Simulation summary

Formula  Symmetry  System  Functional  Remark  Result
Hf on Zn's site with added H near the interface of amorphous Al2O3 on amorphous InGaZn4O7  -  2.3 Å into the amorphous InGaZn4O7 from interface 1  r²SCAN  one site in one model; one charge is only metastable; the same calculation in HSE06 missed its lab check  Fermi level above the amorphous InGaZn4O7 VBM at which charge states +3 and +2 have equal formation energy 3.85 eV; Fermi level above the amorphous InGaZn4O7 VBM at which charge states +2 and +1 have equal formation energy -1.00 eV
hydroxylated monoclinic ZrO2(-111), with 4.5 bridging OH per nm²  -  MoCl5 adsorbed on a full inhibitor layer of bis(dimethylamino)dimethylsilane (bound by SiMe2(NMe2)2 + H* → SiC4H12N* + C2H7N; 2.3 per nm²), less one molecule per cell,, 1.33 nm² cell, gas at 10 Pa  transition-state theory on ωB97M-V//r²SCAN+rVV10  not checked against measurements; with estimated vibrations  lg θ_eq for molecular adsorption at 400 °C, with no reactions considered 0.0
outward diffusion of O at the Rh(100) surface  -  the most weakly bound atom of an adsorbed layer of 10.4 O atoms/nm² (6 per cell), with the others left on the surface, from its most stable site up to 2.15 Å deep to that on the surface  BEEF-vdW on rescaled rev-vdW-DF2 geometries  not checked against measurements; the layer reconstructs the surface, and other reconstructions may be lower  overall barrier height excluding zero-point energy 0.26 eV
non-crystalline InGaZnO4 formed by cooling at 270 kelvin per picosecond  -  Ga atom (bonded to 4 O; 3.69 Å from the defect) at interstitial H (charge -1; as a hydroxyl; nearest metals Ga at 2.3 Å, Ga at 2.6 Å, In at 2.9 Å, Ga at 2.9 Å and Zn at 3.0 Å)  r²SCAN  not checked against measurements; a learned potential made the glass; metals trap two of the electrons, and in HSE06 such forms are almost never as stable as charge +1; includes a lasting rearrangement of the glass; without the cell's charged background, about 0.2 eV higher per unit of positive charge; with the core hole its sign may differ  Ga 1s binding energy shift without final-state effects, relative to the Ga average in the defect-free film 0.15 eV; defect-induced initial-state shift in the Ga 1s binding energy of the same atom -0.08 eV
Y–O bond cleavage in YF2(H2O)-OY(OH)2(H2O) (a cluster model of Y2O3) by F⁻ in aqueous solution  -  pathway with the entering group first bound to the metal, at 1 M etchant with 3 more explicit waters  PBE0-D3(BJ)/SMD//B3LYP-D4  this method missed its lab check; includes the metal's uptake of water; the metal may hold too few waters; forms with a further bridge, which can be much lower, were left out  ΔG(separated reactants → product complex) at 25 °C -44.3 kJ mol⁻¹
Si-I  -  As_i defect, charge state +1  r²SCAN  such values missed their lab check; one k-point can split like atoms by about 0.3 eV; the frozen core may make Si's shifts 10 to 20% too large  initial-state Si 2p core-level binding energy shift relative to the pristine crystal for an atom 2.2 Å from the defect center 1.03 eV; initial-state Si 2p core-level shift (CLS) in binding energy vs. pristine bulk, mean over 2 atoms 2.4 Å from the defect centre 0.67 eV; initial-state Si 2p core-level shift (CLS) in binding energy vs. pristine bulk, mean over 2 atoms 2.9 Å from the defect centre 0.34 eV; initial-state Si 2p core-level binding energy shift relative to the pristine crystal for an atom 3.1 Å from the defect center 0.31 eV; initial-state ΔE_B(Si 2p), defective minus perfect crystal, for a single atom 3.2 Å from the defect centre (lower signed value of 2 site types there) 0.31 eV; initial-state chemical shift of the silicon 2p binding energy, referenced to the perfect lattice, for the atom with the higher value of 2 distinct kinds lying 3.2 Å from the centre of the defect 0.39 eV
electron-attachment-induced fragmentation of vapor-phase SiOBr into SiBr⁻ and neutral O  -  -  r²SCAN-D4//ωB97X-D3(BJ)  not checked against measurements  reaction threshold energy from thermochemistry at 0 K 4.34 eV
amorphous In-Ga-Zn oxide (In:Ga:Zn = 2:2:1)  -  O atom (bonded to 1 In and 2 Ga at 1.80 to 2.17 Å) (the higher in coupling of 2 such), defect-free, quenched sample 3  HSE06 on r²SCAN geometries  such values missed their lab check; a learned potential made the glass  ¹⁷O quadrupolar coupling constant C_Q 5.23 MHz
TiO2 in the rutile structure with Si occupying 1 of the Ti sites in 8 formula units  -  fully optimized at 0 GPa, C2/m space group  r²SCAN+rVV10  not checked against measurements  effective coordination number (ECoN) of Si 5.9; largest deviation of Si from its ideal lattice site 0.00 Å; largest deviation of O from its ideal lattice site 0.16 Å
amorphous indium gallium zinc oxide with an atomic ratio of In:Ga:Zn = 4:1:1  -  O atom (bonded to 3 In and 1 Zn; 3.35 Å from the defect) at an O vacancy holding one H (charge +1; as H on metal; the missing O was bonded to 1 In and 2 Ga; nearest metals Ga at 1.8 Å, In at 2.3 Å, Ga at 2.7 Å, In at 3.6 Å and In at 3.6 Å)  r²SCAN  such values missed their lab check; a learned potential made the glass; the sign means little, as η is near 1  ¹⁷O quadrupolar coupling constant C_Q 3.03 MHz; asymmetry parameter of the nuclear quadrupole interaction 0.93
Co adlayer on the mixed Al/Co-terminated CoAl(110) surface  -  A = 0.91 nm²  rev-vdW-DF2  at best metastable in rev-vdW-DF2; lies above a mixture of thinner and denser layers in rev-vdW-DF2  electron work function at a surface coverage of 18.6 nm⁻² 5.35 eV; average Bader charge per adsorbate at a coverage of 18.6 nm⁻² -0.23 e
clean Ru(0001) surface  -  TiCl4 adsorbed on a full inhibitor layer of bis(dimethylamino)dimethylsilane (bound by SiMe2(NMe2)2 → SiC6H17N2* + ½ H2; 1.9 per nm²), supercell area of 1.57 nm²  optB88-vdW//r²SCAN+rVV10  not checked against measurements; it binds more strongly between the inhibitors; the adsorbed precursor is ionized, so this holds only at about one per cell  molecular ΔE_ads (negative for binding) -1.00 eV
amorphous indium gallium zinc oxide with an atomic ratio of In:Ga:Zn = 2:1:1  -  Zn atom (bonded to 4 O; 2.63 Å from the defect) at interstitial H (charge -1; as a hydroxyl; nearest metals Ga at 2.3 Å, Ga at 2.4 Å, Zn at 2.6 Å, Zn at 2.6 Å and Zn at 2.6 Å)  HSE06 on r²SCAN geometries  such values missed their lab check; a learned potential made the glass; it may ionize in a larger cell; metals trap two of the electrons, and in HSE06 such forms are almost never as stable as charge +1  zinc-67 quadrupolar coupling C_Q -21.6 MHz
freestanding (100)-oriented film of θ-phase Al2O3 (C2/m, 6 cation layers thick)  -  indexed on a 11.8 × 2.9 × 5.6 Å cell, 2×1 cell, with 2 × (O replaced by 2 F) on each face per 33 Å² cell  one-shot HSE06 on r²SCAN+rVV10 orbitals and geometries  not checked against measurements  E_surf (mean of both faces, relative to the crystal and free HF and H2O at 0 K) 0.07 J/m2; energy relative to the bulk α (corundum, R-3c) phase and free HF and H2O at 0 K 57.6 meV per cation; energy of the crystal that it was cut from relative to the bulk α (corundum, R-3c) phase 45.1 meV per cation; formation energy of the F-substituted slab from the clean slab and HF with loss of H2O, per O replaced by 2 F (negative if favourable) -0.613 eV; ionization potential change ΔI compared with the bare slab (bulk valence band top to vacuum level, both faces averaged) 1.86 eV
a-SiO2 slab with 4.1 surface OH per nm²  -  reaction O-[C3H9Si]* + ZrCl4 → O-ZrCl3* + [C3H9Si]Cl at a full inhibitor layer of (dimethylamino)trimethylsilane (bound by SiMe3(NMe2) + H* → SiC3H9* + C2H7N; 2.8 per nm²), supercell area of 1.45 nm²  r²SCAN+rVV10  one patch of a glass that a learned potential made; the slab has a lower form  reacting Si-Cl distance at the transition state 2.62 Å; reacting Zr-O distance at the transition state 2.17 Å; reacting Si-O distance at the transition state 2.32 Å; reacting Zr-Cl distance at the transition state 2.49 Å
4H-SiC  P63mc  Co on C's site, 4H polytype, quasi-cubic (k) C site, charge +1, Co relaxed off the site, like an interstitial beside a vacancy  r²SCAN + T-matrix  not checked against measurements; the defect's scattering is probably a little low; a weak resonance can come from the cell's size  frequency of resonant phonon scattering 3.2 THz
Ir2Al9  No. 14  structure optimized with r2SCAN, axes chosen so that c > b > a  r²SCAN+SOC + Boltzmann transport with a constant mean free path  not checked against measurements  three-axis-averaged transverse orbital Δρ/ρ(0) at Bℓ = 100 T nm (ℓ the mean free path) 2.8 %; three-axis-averaged transverse orbital Δρ/ρ(0) at Bℓ = 1000 T nm (ℓ the mean free path) 67 %; orbital magnetoresistance with field parallel to current (average of three axes, B times mean free path = 100 T nm) 1.1 %; orbital magnetoresistance with field parallel to current (average of three axes, B times mean free path = 1000 T nm) 21 %
Cl-transfer step from adsorbed BCl2 to the Mo(321) surface, BCl2* → BCl* + Cl*  -  -  harmonic transition-state theory on optB88-vdW//rev-vdW-DF2  the same calculation in rev-vdW-DF2 missed its lab check on barriers; no saddle, as the path falls straight to the products; a reactant or product has no intact minimum  log10 of the reverse rate constant in s⁻¹ at 300 °C, per site at unit coverages -3.6
oxygen vacancy near the a-SiO2/β-Ga2O3(010) interface  -  0.8 Å into the β-Ga2O3 from interface 1, total charge +1, reaction: H in the O vacancy → the vacancy + H on a nearby anion  HISS + transition-state theory with a kT/h prefactor  one path at one site in one model; may include a change elsewhere in the stack; not checked against measurements  log10(k_f/s⁻¹) with zero-point energy correction at 125 °C -11.5; log10(k_f/s⁻¹) with zero-point energy correction at 400 °C -1.3
polar orthorhombic (Pca21) HfO2 with Al on 12.5% of the cation sites and compensating vacancies on 3.12% of the O sites, with the dopants filling adjacent cation planes in turn, normal to the polar phase's a axis  -  stress-free, Hf28Al4O62 cell  LDA  not checked against measurements; uncertain, as one strain is very soft  VRH bulk modulus 171 GPa; G_H 85 GPa
polar orthorhombic (Pca21) HfO2 with Ce on 6.25% of the cation sites  -  uniform switching through the tetragonal structure, (111) film, ε_biax = -2%, one quasirandom Hf30Ce2O64 cell  r²SCAN+rVV10  this method missed its lab check; the tetragonal structure is distorted; real films switch at far lower fields  intrinsic coercive field from the maximum slope of the switching path, forward 22.1 MV/cm; intrinsic coercive field from the maximum slope of the switching path, backward 16.6 MV/cm
single gas-phase pair of neutral As and Kr atoms  -  lowest-energy electronic solution found, vs. two non-interacting atoms  scalar-relativistic MP2  not checked against measurements  V(r = 3.25 Å) 0.122 eV; V(r = 3.5 Å) 0.038 eV; V(r = 3.75 Å) 0.003 eV
reaction Ir(cyclo[C(CHCH3)CHCHCHCH])(cod)* → Ir(cod)* + cyclo[C(CHCH3)CHCHCHCH]* on Si-terminated IrSi(011) (axes b < a < c)  -  cod: 1,5-cyclooctadiene  harmonic transition-state theory on rev-vdW-DF2  this method missed its lab check on barriers; no saddle was found on the path  log₁₀ of the forward rate constant k_f (s⁻¹) at 200 °C 10.4; log₁₀ of the forward rate constant k_f (s⁻¹) at 300 °C 11.0; log₁₀ of the forward rate constant k_f (s⁻¹) at 400 °C 11.5; log10 of the reverse rate constant in s⁻¹ at 300 °C, per site at unit coverages 1.5
gaseous WCp2H  -  name: bis(cyclopentadienyl)hydridotungsten  PBE0-D3(BJ)//ωB97X-D3(BJ)  not checked against measurements  vertical ionization energy 6.01 eV; adiabatic ionization energy 5.89 eV; electron affinity at the fixed neutral geometry 0.36 eV; electron affinity (adiabatic) 0.54 eV; vertical photodetachment energy of the anion 0.60 eV